Computed values

trigonal HfNb2CN2 [P-3m1, trigonal], Na-for-Hf substitution (NaHf), substituted fraction x = 1/4; DFT (PBE) (remark: doubtful: it includes the strain energy of another functional's geometry); substitutional energy: 1.46 eV
TiMoN2 [C2/m], V substituting for Mo (site 3 of 3), 1 in 8; r2SCAN meta-GGA; substitutional energy: -1.24 eV
InAlSb2 [I-42d], Sn substituting for Sb, 1 in 16; DFT (PBE) (remark: doubtful: it includes the strain energy of another functional's geometry); substitutional energy: 0.91 eV
hexagonal magnesium boronitride, Zn replacing B, 1 out of 8; DFT (PBE); substitutional energy: 3.61 eV
tetragonal TaWMo [I4mm, tetragonal], Nb-for-Ta substitution (NbTa), substituted fraction x = 1/9; PET-OMat-S (machine-learned potential); substitutional energy: 0.20 eV
In2PSb [R3m], Pb substituting for In (next to 3 P and 1 Sb), 1 in 14; MACE-MPA-0 (machine-learned potential); substitutional energy: 0.62 eV
tetragonal Ru2Co3Si5 [P4/mmm, tetragonal], Ir-for-Co substitution (IrCo) (14-fold site), substituted fraction x = 1/12; DFT (PBE) (remark: doubtful: it includes the strain energy of another functional's geometry); substitutional energy: 0.35 eV
BiSb3Te6, I substituting for Te (site 3 of 6) in a sheet, 1 in 18; PBE+D3(BJ) (remark: doubtful: it includes the strain energy of another functional's geometry); substitutional energy: -0.35 eV
4H-SiC [P63mc], B substituting for C (site 2 of 2), under -1% of biaxial strain in the (0001) plane, 1 in 16; DFT-LDA (remark: doubtful: it includes the strain energy of another functional's geometry); substitutional energy: 2.14 eV
HfSiC2 [Cm], Al substituting for Si (site 1 of 4), 1 in 12; AM05 (remark: doubtful: it includes the strain energy of another functional's geometry); substitutional energy: 0.82 eV
rhombohedral GeSb2SeTe3 [R3m, rhombohedral], Cl-for-Se substitution (ClSe), biaxially strained by -1.5% in the ordered crystal's own (0001) plane, 1 out of 4; MACE-MPA-0 (machine-learned potential) (remark: doubtful: it includes the strain energy of another functional's geometry); substitutional energy: -0.38 eV
trigonal WMoC2 [P-3m1, trigonal], O-for-C substitution (OC), substituted fraction x = 1/18; DFT (PBE) (remark: doubtful: it includes the strain energy of another functional's geometry); substitutional energy: -2.24 eV
tetragonal InScN2 [P4/mmm, tetragonal], Ti-for-Sc substitution (TiSc), substituted fraction x = 1/8; DFT (PBEsol); substitutional energy: 1.22 eV
GaAl3As2SbP [Pm], Cd substituting for Ga, 1 in 4; MACE-MPA-0 (machine-learned potential); substitutional energy: 0.84 eV
xenotime-type LuPO4, Y-for-Lu substitution (YLu), substituted fraction x = 1/6; MACE-MPA-0 (machine-learned potential); substitutional energy: 0.20 eV
trigonal SnSi2Ge3 [P3m1, trigonal], Bi-for-Ge substitution (BiGe) (next to 1 Si and 3 Sn), substituted fraction x = 1/12; DFT (PBE); substitutional energy: 1.26 eV